Relaxed structures from a DFT study of Be on Si's site at the Si core of the 90° Shockley partial in SiC (F-43m)

They can include metastable forms and reference structures, such as a clean host or a free molecule. Learned potentials proposed many of the starting structures, and made any amorphous part.

The defect in the dipole's cell (BeC288Si287, charge -1, net moment 1 μB), relaxed in r2SCAN:
576
Lattice="15.0888 -15.1411 0.0158 16.9147 15.1411 -0.0209 0 0 12.3218" pbc="T T T"
C 8.442 -7.879 0.015
C 13.824 -7.882 0.006
Si 15.609 -7.254 0.006
C 15.644 -5.363 0.007
C 20.928 -5.383 0.008
Si 22.7 -4.788 0.024
Si 6.604 -4.688 0.006
Si 17.431 -4.735 0.005
C 22.752 -2.901 0.025
C 27.846 -2.915 0.007
C 12.19 -2.819 0.002
C 17.536 -2.845 0.003
Si 2.884 -2.194 0.004
Si 14.025 -2.195 0.004
C 2.641 -0.307 0.011
C 14.283 -0.312 0.003
Si 6.12 0.36 0.001
C 16.274 2.212 0
C 27.269 2.159 0.003
C 11.073 2.354 0.001
Si 18.075 2.842 -0.004
Si 29.047 2.832 -0.009
Si 12.818 2.899 0.004
C 18.152 4.734 0.002
C 23.549 4.684 0.028
C 12.869 4.768 0.01
Si 25.352 5.335 0.003
Si 9.343 5.386 -0.009
Si 14.627 5.378 0.005
Si 19.948 5.356 0.005
C 9.341 7.245 0.002
C 14.637 7.257 0.007
C 19.966 7.254 0.001
Si 11.104 7.851 0.022
Si 16.4 7.889 0
Si 21.756 7.891 0.005
C 11.082 9.717 0.049
C 16.365 9.777 -0.005
C 21.732 9.79 -0.006
Si 12.828 10.356 0.006
Si 18.13 10.412 -0.009
Si 23.543 2.758 0.065
Si 24.522 -2.324 0.171
Si 10.9 0.51 0.151
C 25.056 -0.499 0.606
Si 8.804 0.506 1.182
C 26.591 -0.492 1.314
C 13.056 -12.934 1.543
Si 14.82 -12.295 1.545
C 14.741 -10.406 1.546
C 20.033 -10.368 1.531
Si 16.511 -9.773 1.545
C 11.13 -7.884 1.546
C 16.493 -7.885 1.546
C 21.776 -7.88 1.543
Si 12.93 -7.25 1.548
Si 18.264 -7.254 1.544
C 18.292 -5.37 1.545
C 7.551 -5.295 1.544
C 12.965 -5.35 1.549
Si 20.067 -4.755 1.548
Si 9.369 -4.651 1.509
Si 14.77 -4.727 1.548
C 20.148 -2.87 1.542
C 9.415 -2.733 1.455
Si 16.692 -2.204 1.542
Si 11.333 -2.149 1.531
C 22.17 -0.382 1.49
C 16.931 -0.317 1.528
Si 18.755 0.31 1.5
Si 30.18 0.313 1.505
C 3.265 2.229 1.529
C 13.648 2.221 1.546
C 18.958 2.199 1.53
C 8.45 2.326 1.481
Si 15.421 2.849 1.544
Si 20.792 2.805 1.534
Si 4.993 2.899 1.509
Si 10.197 2.944 1.531
C 15.496 4.738 1.545
C 20.846 4.71 1.543
C 26.244 4.668 1.537
C 10.221 4.798 1.544
Si 6.701 5.401 1.51
Si 11.988 5.38 1.548
Si 17.273 5.368 1.542
C 17.291 7.26 1.541
C 22.667 7.254 1.548
Si 13.747 7.873 1.548
Si 19.071 7.893 1.539
C 13.715 9.751 1.549
C 19.041 9.788 1.534
Si 15.464 10.396 1.535
Si 20.824 10.434 1.532
C 15.373 12.283 1.521
Si 17.113 12.931 1.518
C 16.895 14.823 1.507
Si 11.132 -9.8 1.55
Si 23.546 -7.294 1.553
Si 7.545 -7.225 1.557
C 23.542 -5.444 1.562
Si 25.291 -4.838 1.627
C 3.827 -2.812 1.55
C 14.876 -2.835 1.55
Si 21.923 -2.273 1.555
Si 26.965 -2.328 1.554
Si 5.616 -2.134 1.554
C 5.333 -0.251 1.591
C 11.757 -0.3 1.597
Si 3.496 0.343 1.552
Si 13.494 0.328 1.562
Si 26.27 2.73 1.55
Si 22.654 5.331 1.566
C 11.99 7.246 1.559
C 25.263 -2.993 1.716
C 24.383 2.108 1.656
Si 23.918 0.233 1.869
C 9.102 -0.273 2.914
Si 8.608 -2.096 3.023
C 29.281 -0.335 3.005
Si 21.337 0.268 3.02
Si 27.404 0.266 2.961
Si 7.582 2.949 3.017
C 7.579 4.805 3.049
C 15.717 -12.926 3.085
Si 17.47 -12.288 3.086
C 12.052 -10.42 3.087
C 17.397 -10.403 3.085
Si 13.837 -9.781 3.086
Si 19.154 -9.763 3.08
C 8.442 -7.882 3.094
C 13.824 -7.885 3.086
C 19.133 -7.889 3.085
Si 15.609 -7.256 3.086
Si 20.896 -7.275 3.083
Si 10.237 -7.226 3.084
C 15.645 -5.365 3.087
C 20.903 -5.416 3.088
C 10.257 -5.302 3.073
Si 22.669 -4.846 3.094
Si 12.079 -4.7 3.09
Si 17.431 -4.736 3.086
Si 6.654 -4.631 3.089
C 22.675 -3.019 3.091
C 27.849 -2.902 3.101
C 12.164 -2.804 3.102
C 17.533 -2.848 3.083
C 6.647 -2.667 3.084
Si 2.869 -2.196 3.081
Si 14.019 -2.188 3.095
Si 19.323 -2.225 3.08
C 2.622 -0.306 3.074
C 14.294 -0.306 3.117
C 19.543 -0.335 3.059
Si 0.827 0.323 3.062
Si 10.864 0.347 3.1
Si 16.098 0.323 3.09
C 11.017 2.239 3.067
C 16.284 2.212 3.082
C 21.657 2.157 3.097
C 27.245 2.165 3.063
C 5.824 2.353 3.066
Si 18.083 2.841 3.076
Si 29.036 2.821 3.058
Si 12.787 2.854 3.081
C 12.847 4.737 3.087
C 18.159 4.735 3.08
C 23.546 4.683 3.128
Si 25.352 5.331 3.085
Si 9.342 5.398 3.077
Si 14.616 5.362 3.084
Si 19.955 5.359 3.082
C 14.629 7.245 3.087
C 9.338 7.254 3.086
C 19.977 7.265 3.079
Si 11.107 7.847 3.104
Si 16.395 7.883 3.081
Si 21.772 7.908 3.083
C 11.091 9.701 3.131
C 16.36 9.771 3.076
C 21.763 9.83 3.073
Si 12.827 10.358 3.094
Si 18.125 10.407 3.071
C 18.026 12.296 3.06
Si 14.466 12.917 3.053
Si 6.019 0.5 3.196
Si 23.532 2.759 3.185
Si 24.356 -2.348 3.268
C 23.843 -0.513 3.732
Si 8.108 0.512 4.256
C 22.303 -0.502 4.406
C 26.735 -0.379 4.546
C 13.04 -12.937 4.62
Si 14.812 -12.3 4.624
C 14.736 -10.409 4.627
C 20.031 -10.365 4.631
Si 11.151 -9.778 4.628
Si 16.507 -9.775 4.626
C 11.14 -7.871 4.624
C 16.489 -7.888 4.627
C 21.778 -7.879 4.625
Si 18.261 -7.258 4.625
Si 23.547 -7.285 4.641
Si 7.544 -7.228 4.635
Si 12.935 -7.245 4.626
C 18.287 -5.377 4.627
C 23.544 -5.428 4.647
C 7.549 -5.3 4.629
C 12.97 -5.35 4.626
Si 20.06 -4.769 4.626
Si 9.364 -4.657 4.625
Si 14.773 -4.728 4.627
C 20.134 -2.893 4.624
C 3.806 -2.832 4.617
C 14.882 -2.839 4.63
C 9.401 -2.733 4.625
Si 21.905 -2.33 4.613
Si 26.96 -2.272 4.631
Si 16.693 -2.204 4.625
Si 5.577 -2.144 4.618
C 16.933 -0.319 4.627
Si 3.419 0.333 4.633
Si 18.736 0.314 4.606
Si 30.154 0.31 4.566
C 3.255 2.228 4.617
C 13.635 2.222 4.626
C 18.946 2.204 4.619
C 8.436 2.323 4.554
Si 15.418 2.845 4.621
Si 20.773 2.819 4.622
Si 26.34 2.809 4.636
Si 4.983 2.906 4.616
Si 10.192 2.899 4.604
C 15.492 4.735 4.624
C 20.839 4.72 4.627
C 26.28 4.713 4.62
C 10.215 4.768 4.613
Si 22.647 5.342 4.648
Si 6.701 5.399 4.598
Si 11.982 5.369 4.63
Si 17.272 5.364 4.621
C 11.987 7.237 4.641
C 17.289 7.255 4.62
C 22.664 7.259 4.628
Si 13.746 7.866 4.628
Si 19.069 7.887 4.619
C 13.716 9.742 4.628
C 19.036 9.78 4.611
Si 15.462 10.396 4.615
Si 20.815 10.423 4.61
C 15.369 12.286 4.599
Si 17.11 12.932 4.597
C 16.887 14.825 4.576
Si 25.3 -4.827 4.685
C 25.278 -2.974 4.74
Si 11.292 -2.149 4.658
C 5.16 -0.284 4.66
C 11.578 -0.267 4.704
Si 13.428 0.339 4.656
C 24.558 2.143 4.741
Si 24.989 0.26 4.953
C 7.816 -0.282 5.963
Si 8.318 -2.131 6.101
C 19.631 -0.339 6.106
C 29.362 -0.338 6.123
Si 21.51 0.259 6.05
Si 27.569 0.264 6.08
C 21.689 2.158 6.139
C 5.875 2.252 6.138
Si 7.592 2.933 6.109
C 7.578 4.791 6.131
C 18.028 12.297 6.141
Si 14.471 12.908 6.141
C 15.711 -12.927 6.167
Si 17.464 -12.287 6.169
C 12.055 -10.413 6.17
C 17.397 -10.399 6.168
Si 13.839 -9.777 6.17
Si 19.154 -9.749 6.166
C 8.442 -7.88 6.176
C 13.824 -7.882 6.168
C 19.139 -7.873 6.167
Si 15.609 -7.254 6.168
Si 20.909 -7.26 6.167
Si 10.241 -7.234 6.165
C 15.644 -5.363 6.169
C 20.928 -5.384 6.17
C 10.269 -5.324 6.155
Si 22.7 -4.789 6.186
Si 6.601 -4.693 6.168
Si 12.086 -4.709 6.167
Si 17.432 -4.735 6.167
C 22.752 -2.901 6.186
C 27.845 -2.916 6.168
C 6.521 -2.806 6.159
C 12.187 -2.818 6.172
C 17.537 -2.845 6.165
Si 2.873 -2.197 6.164
Si 14.024 -2.195 6.171
Si 19.334 -2.222 6.156
C 2.607 -0.31 6.177
C 14.281 -0.312 6.177
Si 0.809 0.321 6.156
Si 16.081 0.322 6.16
Si 6.045 0.356 6.155
C 16.274 2.211 6.164
C 27.269 2.159 6.165
C 11.068 2.346 6.159
Si 18.074 2.841 6.158
Si 23.543 2.757 6.226
Si 29.046 2.831 6.153
Si 12.817 2.896 6.166
C 18.151 4.733 6.163
C 23.549 4.683 6.189
C 12.866 4.764 6.17
Si 25.352 5.334 6.164
Si 9.344 5.385 6.153
Si 14.626 5.376 6.166
Si 19.948 5.355 6.166
C 9.34 7.242 6.161
C 14.635 7.255 6.168
C 19.965 7.252 6.162
Si 11.103 7.85 6.183
Si 16.399 7.887 6.161
Si 21.755 7.888 6.166
C 11.081 9.715 6.209
C 16.362 9.774 6.156
C 21.729 9.788 6.154
Si 12.827 10.355 6.167
Si 18.126 10.408 6.151
Si 24.522 -2.324 6.332
Si 10.89 0.499 6.309
C 25.056 -0.499 6.767
Si 8.783 0.504 7.359
C 26.591 -0.493 7.476
C 9.394 -2.724 7.623
C 8.451 2.326 7.625
C 13.055 -12.934 7.705
Si 14.819 -12.296 7.709
C 14.74 -10.406 7.709
C 20.036 -10.376 7.695
Si 11.132 -9.8 7.712
Si 16.51 -9.773 7.708
C 11.13 -7.884 7.708
C 16.492 -7.886 7.708
C 21.778 -7.889 7.704
Si 12.93 -7.25 7.71
Si 18.264 -7.254 7.708
Si 23.546 -7.298 7.715
Si 7.544 -7.227 7.718
C 12.965 -5.35 7.711
C 18.293 -5.371 7.707
C 23.542 -5.447 7.722
C 7.547 -5.298 7.705
Si 20.067 -4.756 7.71
Si 14.77 -4.728 7.71
Si 9.362 -4.647 7.674
C 20.149 -2.87 7.703
C 3.817 -2.82 7.708
C 14.876 -2.836 7.714
Si 21.923 -2.274 7.716
Si 26.965 -2.329 7.715
Si 5.604 -2.154 7.718
Si 16.691 -2.205 7.704
Si 11.316 -2.141 7.7
C 22.17 -0.382 7.651
C 5.306 -0.272 7.732
C 16.931 -0.318 7.692
Si 3.473 0.339 7.707
Si 13.47 0.329 7.733
Si 18.755 0.31 7.662
Si 30.177 0.313 7.67
C 3.268 2.225 7.689
C 13.639 2.22 7.709
C 18.958 2.199 7.691
Si 26.27 2.73 7.712
Si 15.415 2.848 7.706
Si 20.792 2.804 7.695
Si 4.999 2.892 7.677
Si 10.195 2.946 7.691
C 15.492 4.736 7.706
C 20.845 4.709 7.704
C 26.244 4.668 7.699
C 10.219 4.798 7.703
Si 22.653 5.33 7.727
Si 6.706 5.388 7.681
Si 11.986 5.38 7.71
Si 17.271 5.367 7.703
C 11.989 7.245 7.72
C 17.289 7.258 7.702
C 22.666 7.252 7.708
Si 13.746 7.872 7.71
Si 19.069 7.89 7.7
C 13.714 9.75 7.71
C 19.038 9.784 7.694
Si 15.462 10.395 7.697
Si 20.818 10.428 7.693
C 15.371 12.281 7.683
Si 17.111 12.93 7.681
C 16.891 14.822 7.676
Si 25.291 -4.839 7.788
C 11.72 -0.291 7.774
C 24.383 2.108 7.817
C 25.263 -2.995 7.876
Si 23.919 0.233 8.03
C 8.972 -0.24 9.081
Si 27.403 0.266 9.123
C 15.721 -12.927 9.247
Si 17.476 -12.289 9.25
C 12.052 -10.421 9.248
C 17.399 -10.405 9.247
Si 13.836 -9.781 9.248
Si 19.158 -9.769 9.244
C 13.824 -7.886 9.248
C 19.134 -7.893 9.246
Si 15.609 -7.256 9.247
Si 20.899 -7.28 9.245
Si 10.235 -7.224 9.245
C 15.645 -5.366 9.248
C 20.904 -5.419 9.249
C 10.254 -5.299 9.233
Si 17.431 -4.737 9.247
Si 6.65 -4.633 9.249
C 17.533 -2.849 9.244
C 6.635 -2.68 9.242
Si 2.872 -2.199 9.245
Si 19.323 -2.225 9.241
Si 8.579 -2.052 9.199
C 2.634 -0.308 9.242
C 19.544 -0.336 9.219
C 29.28 -0.335 9.169
Si 0.832 0.322 9.228
Si 21.338 0.268 9.181
C 11.002 2.246 9.229
C 16.28 2.211 9.242
C 27.245 2.165 9.224
C 5.848 2.321 9.225
Si 18.081 2.839 9.236
Si 29.035 2.821 9.219
Si 7.619 2.894 9.216
Si 12.773 2.852 9.243
C 12.844 4.737 9.248
C 18.157 4.734 9.24
C 7.583 4.779 9.211
Si 25.352 5.332 9.246
Si 9.34 5.391 9.243
Si 14.613 5.361 9.246
Si 19.954 5.358 9.243
C 14.628 7.245 9.247
C 9.338 7.25 9.247
C 19.975 7.263 9.24
Si 16.395 7.882 9.242
Si 21.77 7.906 9.244
C 16.36 9.771 9.237
C 21.76 9.826 9.233
Si 18.125 10.407 9.233
C 18.027 12.296 9.222
Si 14.466 12.917 9.215
C 8.442 -7.882 9.255
Si 22.669 -4.848 9.255
Si 12.076 -4.697 9.25
C 22.676 -3.021 9.252
C 27.849 -2.902 9.263
C 12.158 -2.802 9.262
Si 14.013 -2.189 9.256
C 14.284 -0.307 9.278
Si 16.091 0.323 9.25
Si 10.77 0.358 9.272
Si 6.022 0.477 9.294
C 21.657 2.156 9.258
Si 23.532 2.759 9.346
C 23.545 4.682 9.289
Si 11.106 7.845 9.266
C 11.091 9.7 9.292
Si 12.826 10.358 9.256
Si 24.356 -2.348 9.429
C 23.843 -0.513 9.893
C 22.303 -0.502 10.566
Be 8.313 0.542 10.592
C 26.734 -0.379 10.707
Si 30.158 0.31 10.728
C 8.446 2.306 10.743
C 16.893 14.825 10.739
C 13.042 -12.937 10.781
Si 14.815 -12.301 10.785
C 14.737 -10.41 10.788
C 20.038 -10.375 10.789
Si 11.15 -9.777 10.789
Si 16.508 -9.776 10.787
C 11.14 -7.871 10.783
C 16.49 -7.889 10.788
C 21.78 -7.885 10.785
Si 18.261 -7.259 10.785
Si 23.548 -7.287 10.802
Si 7.543 -7.226 10.795
Si 12.935 -7.245 10.786
C 12.97 -5.35 10.784
C 18.287 -5.378 10.787
C 23.544 -5.429 10.808
C 7.548 -5.3 10.789
Si 20.061 -4.77 10.786
Si 25.3 -4.827 10.846
Si 14.773 -4.728 10.787
Si 9.36 -4.646 10.783
C 20.135 -2.894 10.784
C 3.814 -2.826 10.779
C 14.882 -2.84 10.788
C 9.394 -2.726 10.783
Si 21.905 -2.33 10.774
Si 26.96 -2.272 10.792
Si 16.693 -2.205 10.785
Si 5.595 -2.149 10.777
Si 11.276 -2.145 10.814
C 5.238 -0.279 10.806
C 16.934 -0.319 10.784
Si 3.462 0.338 10.787
Si 13.409 0.341 10.809
Si 18.736 0.314 10.765
C 3.269 2.227 10.776
C 13.629 2.223 10.785
C 18.946 2.204 10.779
Si 15.414 2.845 10.781
Si 20.772 2.819 10.783
Si 26.34 2.809 10.797
Si 5.003 2.893 10.781
Si 10.167 2.899 10.77
C 15.491 4.735 10.784
C 20.838 4.72 10.788
C 26.279 4.713 10.781
C 10.221 4.775 10.778
Si 22.646 5.343 10.809
Si 6.71 5.388 10.759
Si 11.981 5.371 10.792
Si 17.271 5.365 10.781
C 11.989 7.239 10.802
C 17.289 7.256 10.781
C 22.664 7.259 10.789
Si 13.747 7.868 10.789
Si 19.07 7.888 10.78
C 13.717 9.744 10.789
C 19.038 9.782 10.772
Si 15.463 10.397 10.776
Si 20.819 10.426 10.772
C 15.371 12.288 10.761
Si 17.113 12.932 10.759
C 25.278 -2.974 10.901
C 11.546 -0.261 10.859
C 24.558 2.143 10.902
Si 24.988 0.26 11.114
C 7.844 -0.289 12.174
Si 21.51 0.259 12.211
Si 27.569 0.265 12.24
C 15.716 -12.927 12.325
Si 17.47 -12.288 12.327
C 12.055 -10.413 12.33
C 17.399 -10.4 12.326
Si 13.839 -9.777 12.33
Si 19.156 -9.75 12.321
C 19.139 -7.873 12.325
Si 20.909 -7.259 12.325
Si 10.24 -7.233 12.324
C 10.27 -5.324 12.311
Si 12.087 -4.709 12.324
C 6.527 -2.805 12.32
Si 19.334 -2.222 12.316
Si 8.318 -2.098 12.259
C 19.631 -0.339 12.265
C 29.362 -0.338 12.283
Si 0.827 0.322 12.313
Si 16.082 0.323 12.314
C 21.688 2.158 12.299
C 5.885 2.255 12.308
Si 7.609 2.923 12.254
C 7.58 4.793 12.301
C 18.035 12.301 12.303
Si 14.472 12.909 12.302
